Calculated properties

1. niobium manganese silicide (Nb₂Mn₃Si) (R-3m, rhombohedral): HSE06 (remark: doubtful: the cells may be in different spin or electronic states, so their differences needn't come from the stated change) mean density of states in a window of roughly ±0.2 eV centred on E_F 0.429 states/eV per atom, DOS spin polarization near E_F 12.54 %, maximum atom-resolved spin moment 3.753 μB
2. tungsten molybdenum silicide (W₂MoSi) (Ama2, orthorhombic): optB88-vdW (remark: doubtful) mean density of states in a window of roughly ±0.2 eV centred on E_F 0.469 states/eV per atom
3. Cd-Au-Zn compound Cd₂AuZn₃ (R-3m, rhombohedral): r2SCAN mean density of states in a window of roughly ±0.2 eV centred on E_F 0.241 states/eV per atom, polarization-averaged intraband plasma energy 6.861 eV, Drude plasma frequency for light polarized in the basal plane 7.274 eV, Drude plasma energy ħω_p along the c axis 5.950 eV, product of resistivity and electron mean free path, averaged over directions 13.33 10⁻¹⁶ Ω m², basal-plane resistivity scaling figure of merit (ρ_0λ) 12.14 10⁻¹⁶ Ω m²
4. Mn-Co-Sn compound Mn₂CoSn (F-43m, cubic): AM05 mean density of states in a window of roughly ±0.2 eV centred on E_F 1.317 states/eV per atom, average v_F 2.133 10⁵ m/s
5. Hf₂Si₃C₄Ge (R3m, rhombohedral), under an applied pressure of 6 GPa: PBEsol mean density of states in a window of roughly ±0.2 eV centred on E_F 0.338 states/eV per atom
6. SmBi₂O₄Cl (P4/mmm, tetragonal): HSE06 mean density of states in a window of roughly ±0.2 eV centred on E_F 0.294 states/eV per atom, DOS spin polarization near E_F 100 %, maximum atom-resolved spin moment 4.978 μB
7. Sr-La-Au-Ga compound SrLaAu₂Ga₂ (P-3m1, trigonal): BLYP mean density of states in a window of roughly ±0.2 eV centred on E_F 0.899 states/eV per atom
8. ScHf₃C₂S₂ (P3m1, trigonal): HSE06 mean density of states in a window of roughly ±0.2 eV centred on E_F 0.262 states/eV per atom
9. MgSnZn2Te4 (C2/m): r2SCAN+SOC mean density of states in a window of roughly ±0.2 eV centred on E_F 0.135 states/eV per atom
10. niobium tantalum tungsten silicide (NbTaW₂Si₂) (Fmm2, orthorhombic): PBEsol mean density of states in a window of roughly ±0.2 eV centred on E_F 0.757 states/eV per atom, arithmetic mean of the Voigt and Reuss shear moduli 120.2 GPa, aggregate Young's modulus Y (VRH) 311.1 GPa, Hill-averaged Poisson ratio 0.294, polycrystalline longitudinal sound velocity 5.669 km s⁻¹, polycrystalline shear wave velocity 3.060 km s⁻¹
11. magnesium vanadium nitride (MgV₃N) (Pm-3m, cubic): PBEsol mean density of states in a window of roughly ±0.2 eV centred on E_F 1.456 states/eV per atom, arithmetic mean of the Voigt and Reuss shear moduli 50.45 GPa, aggregate Young's modulus Y (VRH) 139.2 GPa, stiffness matrix element C11 256.3 GPa, stiffness matrix element C12 161.2 GPa, stiffness matrix element C44 52.48 GPa
12. titanium tantalum niobium carbide (TiTa₂Nb₃C₃) (R3, rhombohedral): PBEsol mean density of states in a window of roughly ±0.2 eV centred on E_F 0.602 states/eV per atom
13. Ti₄SnN₂O (P-6m2, hexagonal): HSE06 mean density of states in a window of roughly ±0.2 eV centred on E_F 0.418 states/eV per atom
14. Rh-Cu-Ag compound RhCuAg₄ (Pmmm, orthorhombic): r2SCAN mean density of states in a window of roughly ±0.2 eV centred on E_F 0.453 states/eV per atom, DOS spin polarization near E_F -33.19 %, arithmetic mean of the Voigt and Reuss shear moduli 36.62 GPa, aggregate Young's modulus Y (VRH) 100.3 GPa, maximum atom-resolved spin moment 0.738 μB, Hill-averaged Poisson ratio 0.369
15. Lu-Mn-Ni-Sn compound Lu₂Mn₃NiSn₄ (C222, orthorhombic): LDA mean density of states in a window of roughly ±0.2 eV centred on E_F 0.908 states/eV per atom, DOS spin polarization near E_F -23.81 %, maximum atom-resolved spin moment 2.627 μB
16. Pd₂GeSb (Pmc2₁, orthorhombic), lattice fixed to that of Rh₂GeSb: HSE06 mean density of states in a window of roughly ±0.2 eV centred on E_F 0.347 states/eV per atom